Simulation summary

DFT (PBEsol) predicts that antimony on the arsenic site in hexagonal Hf4C2AsS (space group P-6m2, no. 187) (1 in every 4 substituted) has a density of states within about 0.4 eV of the Fermi level of 0.340 states/eV per atom. PET-MAD-S 1.6 (machine-learned potential) gives tetragonal Zr-Ag compound Zr3Ag5 (space group P4/mmm, no. 123) (remark: doubtful: it relaxed to a cell whose proportions differ from the given one's by over 8%) a volume of 19.6 Å³ per atom. DFT (PBEsol) gives WRuNiSi3 (space group R3m) a formation energy of -0.22 eV per atom. r2SCAN meta-GGA predicts that neutral interstitial hydrogen in orthorhombic ordered Cd0.375Zn0.625Se (space group Pmm2, no. 25) (simulation box of 32 atoms) has a largest shift of a host atom of 0.145 Å. MGGAC gives a (001) film of RhPt2Bi4 (about 12 Å thick (on the ordered crystal's own axes)) a work function of 4.37 eV. HSE06 hybrid DFT predicts that sodium on the platinum site in Cu3Au-type TiPt3 (1 in every 24 substituted) has a density of states within about 0.4 eV of the Fermi level of 0.468 states/eV per atom. HSE06 hybrid DFT gives a neutral gallium vacancy in monoclinic ordered Sc0.75Ga0.25N (space group C2/m, no. 12) (32-atom supercell, elemental reference states) (remark: doubtful: it includes the strain energy of another functional's geometry) a formation energy of 7.08 eV. N12 predicts that tetragonal Nb-V-W compound NbV5W4 (space group P4/mmm, no. 123) has a density of states within about 0.2 eV of the Fermi level of 1.052 states/eV per atom. DFT (PBEsol) gives rhombohedral CaTi4O8 (calcium titanium oxide) (space group R-3m, no. 166) a density of states within about 0.4 eV of the Fermi level of 0.523 states/eV per atom. DFT (PBEsol) predicts that a neutral oxygen self-interstitial in triclinic MnVP2O8F2 (space group P-1, no. 2) (simulation box of 28 atoms) has a net spin moment of the cell of 8 μB and a largest spin moment on one atom of 3.259 μB. r2SCAN meta-GGA gives the (11-20) surface of AcGaF6 (space group R-3m) (10.7 Å film) a surface energy of 0.44 J/m². DFT (PBEsol) gives antimony on the tellurium site in monoclinic AuCuTeSe3 (space group P21/m, no. 11) (1 in every 4 substituted) a calculated gap between filled and empty levels of 0.000 eV. HSE06+D3(BJ) predicts that monoclinic TiZrSeO5 (space group Pm, no. 6) (remark: doubtful) has a calculated band gap of 0.25 eV. vdW-DF3-opt2 gives a neutral P vacancy in SrRuP (space group P4/nmm) (24-atom cell, from the pure elements) (remark: doubtful: it includes the strain energy of another functional's geometry) a formation energy of 4.76 eV. DFT-LDA gives carbon on the nitrogen site (site 5 of 7) in rhombohedral Hf5ZrVN7 (hafnium zirconium vanadium nitride) (space group R3m, no. 160) (14.3% C substitution) (remark: not the ground state; doubtful) a density of states within about 0.4 eV of the Fermi level of 0.410 states/eV per atom. r2SCAN meta-GGA predicts that the (110) face of tetragonal Ti-Ag-Al compound TiAgAl2 (space group P4mm, no. 99) (film thickness 8.4 Å) has a calculated band gap of 0.00 eV.